Task: estimate the r2SCAN result for HfPd4Al3 (R-3m).
Answer: number of electrons in occupied 5d states per Hf atom 2.9, barycentre of the filled part of the Hf 5d band referenced to the Fermi energy -3.35 eV, number of electrons in occupied 4d states per Pd atom 9.3, barycentre of the filled part of the Pd 4d band referenced to the Fermi energy -4.11 eV, number of electrons in occupied 3p states per Al atom 2.2 and barycentre of the filled part of the Al 3p band referenced to the Fermi energy -3.94 eV

Task: estimate the r2SCAN+U result for CuTa2O6 (Pmmm).
Answer: number of electrons in occupied 3d states per Cu atom 9.2, centre of gravity of the occupied Cu 3d states with respect to the top of the valence band -3.40 eV, number of electrons in occupied 5d states per Ta atom 2.3, centre of gravity of the occupied Ta 5d states with respect to the top of the valence band -4.01 eV, number of electrons in occupied 2p states per O atom 4.9 and centre of gravity of the occupied O 2p states with respect to the top of the valence band -2.72 eV

Task: estimate the r2SCAN result for cubic KSbF6.
Answer: number of electrons in occupied 3p states per K atom 6.0, centre of gravity of the occupied K 3p states with respect to the top of the valence band -8.40 eV, number of electrons in occupied 5s states per Sb atom 0.6, centre of gravity of the occupied Sb 5s states with respect to the top of the valence band -6.34 eV, number of electrons in occupied 5p states per Sb atom 0.8 and centre of gravity of the occupied Sb 5p states with respect to the top of the valence band -3.28 eV

Q: What does r2SCAN give for Nb3Mo3B4 (Amm2)?
A: The number of electrons in occupied 4d states per Nb atom is 4.1, the barycentre of the filled part of the Nb 4d band referenced to the Fermi energy is -3.38 eV, the number of electrons in occupied 4d states per Mo atom is 5.1, the barycentre of the filled part of the Mo 4d band referenced to the Fermi energy is -3.17 eV, the number of electrons in occupied 2p states per B atom is 2.5 and the barycentre of the filled part of the B 2p band referenced to the Fermi energy is -4.07 eV.

Task: estimate the r2SCAN result for TaMnCoIr (Pmmm).
Answer: number of electrons in occupied 5d states per Ir atom 8.0 and barycentre of the filled part of the Ir 5d band referenced to the Fermi energy -4.12 eV

Task: estimate the r2SCAN result for Cu3SbS3 (P212121).
Answer: number of electrons in occupied 3d states per Cu atom 9.8, centre of gravity of the occupied Cu 3d states with respect to the top of the valence band -2.11 eV, number of electrons in occupied 5s states per Sb atom 1.8, centre of gravity of the occupied Sb 5s states with respect to the top of the valence band -8.91 eV, number of electrons in occupied 5p states per Sb atom 2.5 and number of electrons in occupied 3p states per S atom 4.8

Q: What does r2SCAN give for MgGa2O4 (Cm)?
A: The number of electrons in occupied 4s states per Ga atom is 0.5, the centre of gravity of the occupied Ga 4s states with respect to the top of the valence band is -5.32 eV, the number of electrons in occupied 4p states per Ga atom is 0.8, the centre of gravity of the occupied Ga 4p states with respect to the top of the valence band is -3.22 eV, the number of electrons in occupied 2p states per O atom is 5.1 and the centre of gravity of the occupied O 2p states with respect to the top of the valence band is -2.02 eV.

Q: What does r2SCAN+rVV10 give for KTe2I8 (C2/m)?
A: The number of electrons in occupied 3p states per K atom is 6.0, the barycentre of the filled part of the K 3p band referenced to the Fermi energy is -14.12 eV, the number of electrons in occupied 5s states per Te atom is 2.0, the barycentre of the filled part of the Te 5s band referenced to the Fermi energy is -12.00 eV, the number of electrons in occupied 5p states per Te atom is 3.4 and the number of electrons in occupied 5p states per I atom is 5.2.

Q: What does r2SCAN give for LaCu2In5 (Immm)?
A: The number of electrons in occupied 5d states per La atom is 2.1, the barycentre of the filled part of the La 5d band referenced to the Fermi energy is -2.22 eV, the number of electrons in occupied 4f states per La atom is 0.2, the barycentre of the filled part of the La 4f band referenced to the Fermi energy is -1.22 eV, the number of electrons in occupied 3d states per Cu atom is 9.7 and the barycentre of the filled part of the Cu 3d band referenced to the Fermi energy is -3.62 eV.

Q: What does r2SCAN give for Pb2TmSbO6 (C2/m)?
A: The number of electrons in occupied 6s states per Pb atom is 1.9, the centre of gravity of the occupied Pb 6s states with respect to the top of the valence band is -5.66 eV, the number of electrons in occupied 6p states per Pb atom is 0.9, the centre of gravity of the occupied Pb 6p states with respect to the top of the valence band is -2.95 eV, the number of electrons in occupied 5d states per Tm atom is 1.3 and the centre of gravity of the occupied Tm 5d states with respect to the top of the valence band is -3.59 eV.

Task: estimate the r2SCAN result for RbGa3P6O20 (C2221).
Answer: number of electrons in occupied 4p states per Rb atom 6.0, centre of gravity of the occupied Rb 4p states with respect to the top of the valence band -7.89 eV, number of electrons in occupied 4s states per Ga atom 0.5, centre of gravity of the occupied Ga 4s states with respect to the top of the valence band -7.60 eV, number of electrons in occupied 4p states per Ga atom 0.8 and centre of gravity of the occupied Ga 4p states with respect to the top of the valence band -5.09 eV

Task: estimate the r2SCAN result for ScSn (I41/amd).
Answer: number of electrons in occupied 3d states per Sc atom 1.9, barycentre of the filled part of the Sc 3d band referenced to the Fermi energy -1.60 eV, number of electrons in occupied 5s states per Sn atom 1.5, barycentre of the filled part of the Sn 5s band referenced to the Fermi energy -7.43 eV, number of electrons in occupied 5p states per Sn atom 3.0 and barycentre of the filled part of the Sn 5p band referenced to the Fermi energy -2.56 eV

Task: estimate the r2SCAN result for Sc3FeB7 (Cmcm).
Answer: number of electrons in occupied 3d states per Sc atom 1.8, barycentre of the filled part of the Sc 3d band referenced to the Fermi energy -2.94 eV, number of electrons in occupied 3d states per Fe atom 6.8, barycentre of the filled part of the Fe 3d band referenced to the Fermi energy -2.43 eV, number of electrons in occupied 2p states per B atom 2.6 and barycentre of the filled part of the B 2p band referenced to the Fermi energy -4.42 eV

Q: What does r2SCAN+rVV10 give for Rb4Pu3HfS8 (R-3m)?
A: The number of electrons in occupied 3p states per S atom is 4.8 and the barycentre of the filled part of the S 3p band referenced to the Fermi energy is -3.91 eV.

Task: estimate the r2SCAN+rVV10 result for ZrSn2F8 (C2/m).
Answer: number of electrons in occupied 4d states per Zr atom 1.5, centre of gravity of the occupied Zr 4d states with respect to the top of the valence band -5.38 eV, number of electrons in occupied 5s states per Sn atom 1.7, centre of gravity of the occupied Sn 5s states with respect to the top of the valence band -3.03 eV, number of electrons in occupied 5p states per Sn atom 0.8 and centre of gravity of the occupied Sn 5p states with respect to the top of the valence band -3.69 eV

Q: What does r2SCAN give for YAgF4 (Cmmm)?
A: The number of electrons in occupied 4d states per Ag atom is 10, the centre of gravity of the occupied Ag 4d states with respect to the top of the valence band is -0.83 eV, the number of electrons in occupied 4d states per Y atom is 0.9, the centre of gravity of the occupied Y 4d states with respect to the top of the valence band is -5.04 eV, the number of electrons in occupied 2p states per F atom is 5.6 and the centre of gravity of the occupied F 2p states with respect to the top of the valence band is -4.37 eV.

Q: What does r2SCAN give for SrFeAl4 (Pmma)?
A: The number of electrons in occupied 3d states per Fe atom is 7.0, the barycentre of the filled part of the Fe 3d band referenced to the Fermi energy is -2.07 eV, the number of electrons in occupied 3p states per Al atom is 2.3 and the barycentre of the filled part of the Al 3p band referenced to the Fermi energy is -3.03 eV.

Task: estimate the r2SCAN result for Sc2MgAu2Zn2Al (P-4m2).
Answer: number of electrons in occupied 3p states per Al atom 3.0 and barycentre of the filled part of the Al 3p band referenced to the Fermi energy -3.54 eV

Task: estimate the r2SCAN+rVV10 result for C22H8F14N2O4 (P-1).
Answer: number of electrons in occupied 2p states per N atom 3.5, centre of gravity of the occupied N 2p states with respect to the top of the valence band -5.44 eV, number of electrons in occupied 2p states per F atom 5.2 and centre of gravity of the occupied F 2p states with respect to the top of the valence band -5.50 eV

Q: What does r2SCAN+rVV10 give for C5H6N2O3 (P21/c)?
A: The number of electrons in occupied 2p states per C atom is 2.5, the centre of gravity of the occupied C 2p states with respect to the top of the valence band is -5.07 eV, the number of electrons in occupied 1s states per H atom is 0.6, the centre of gravity of the occupied H 1s states with respect to the top of the valence band is -6.28 eV, the number of electrons in occupied 2p states per O atom is 4.8 and the centre of gravity of the occupied O 2p states with respect to the top of the valence band is -3.20 eV.

Q: What does r2SCAN give for HfTiNb4 (P-1)?
A: The number of electrons in occupied 5d states per Hf atom is 3.0, the barycentre of the filled part of the Hf 5d band referenced to the Fermi energy is -1.66 eV, the number of electrons in occupied 3d states per Ti atom is 2.7, the barycentre of the filled part of the Ti 3d band referenced to the Fermi energy is -1.19 eV, the number of electrons in occupied 4d states per Nb atom is 4.4 and the barycentre of the filled part of the Nb 4d band referenced to the Fermi energy is -1.64 eV.

Q: What does r2SCAN give for SrCa3Si4 (Pmm2)?
A: The number of electrons in occupied 3p states per Si atom is 3.6 and the barycentre of the filled part of the Si 3p band referenced to the Fermi energy is -2.76 eV.

Q: What does r2SCAN give for Ti3Ni2Ir (Cmmm)?
A: The number of electrons in occupied 3d states per Ti atom is 2.9, the barycentre of the filled part of the Ti 3d band referenced to the Fermi energy is -2.44 eV, the number of electrons in occupied 3d states per Ni atom is 8.8, the barycentre of the filled part of the Ni 3d band referenced to the Fermi energy is -2.43 eV, the number of electrons in occupied 5d states per Ir atom is 7.9 and the barycentre of the filled part of the Ir 5d band referenced to the Fermi energy is -3.90 eV.

Q: What does r2SCAN+rVV10 give for In2GaBr3 (Immm)?
A: The number of electrons in occupied 5s states per In atom is 1.9, the centre of gravity of the occupied In 5s states with respect to the top of the valence band is -3.18 eV, the number of electrons in occupied 5p states per In atom is 0.9, the number of electrons in occupied 4s states per Ga atom is 1.9, the centre of gravity of the occupied Ga 4s states with respect to the top of the valence band is -4.02 eV and the number of electrons in occupied 4p states per Ga atom is 0.9.

Q: What does r2SCAN give for alpha-BeH2?
A: The number of electrons in occupied 1s states per H atom is 1.0 and the centre of gravity of the occupied H 1s states with respect to the top of the valence band is -2.04 eV.

Q: What does r2SCAN give for Pd3AuSn6 (R-3m)?
A: The number of electrons in occupied 4d states per Pd atom is 9.3, the barycentre of the filled part of the Pd 4d band referenced to the Fermi energy is -3.74 eV, the number of electrons in occupied 5d states per Au atom is 9.6, the barycentre of the filled part of the Au 5d band referenced to the Fermi energy is -4.88 eV, the number of electrons in occupied 5s states per Sn atom is 1.5 and the barycentre of the filled part of the Sn 5s band referenced to the Fermi energy is -7.30 eV.

Task: estimate the r2SCAN result for RhCuGa4 (I41/amd).
Answer: number of electrons in occupied 4p states per Ga atom 2.0 and barycentre of the filled part of the Ga 4p band referenced to the Fermi energy -3.70 eV

Task: estimate the r2SCAN+rVV10 result for TlCuNpSe3 (Cmcm).
Answer: number of electrons in occupied 5f states per Np atom 4.0, centre of gravity of the occupied Np 5f states with respect to the top of the valence band -0.85 eV, number of electrons in occupied 4p states per Se atom 4.5 and centre of gravity of the occupied Se 4p states with respect to the top of the valence band -2.47 eV

Task: estimate the r2SCAN result for PrNiIn (P-62m).
Answer: number of electrons in occupied 5p states per In atom 2.2 and barycentre of the filled part of the In 5p band referenced to the Fermi energy -2.24 eV

Q: What does r2SCAN give for Zr3NbN (Pm-3m)?
A: The number of electrons in occupied 4d states per Zr atom is 2.8, the barycentre of the filled part of the Zr 4d band referenced to the Fermi energy is -1.93 eV, the number of electrons in occupied 4d states per Nb atom is 4.3, the barycentre of the filled part of the Nb 4d band referenced to the Fermi energy is -1.25 eV, the number of electrons in occupied 2p states per N atom is 4.1 and the barycentre of the filled part of the N 2p band referenced to the Fermi energy is -4.68 eV.

Task: estimate the r2SCAN+U result for KMnCl2F (P4/mmm).
Answer: number of electrons in occupied 3p states per K atom 6.0, centre of gravity of the occupied K 3p states with respect to the top of the valence band -12.24 eV, number of electrons in occupied 3d states per Mn atom 5.2, centre of gravity of the occupied Mn 3d states with respect to the top of the valence band -2.17 eV, number of electrons in occupied 3p states per Cl atom 5.7 and centre of gravity of the occupied Cl 3p states with respect to the top of the valence band -2.18 eV

Task: estimate the r2SCAN+U result for La2CuO4 (Cmce).
Answer: number of electrons in occupied 2p states per O atom 4.9 and centre of gravity of the occupied O 2p states with respect to the top of the valence band -2.44 eV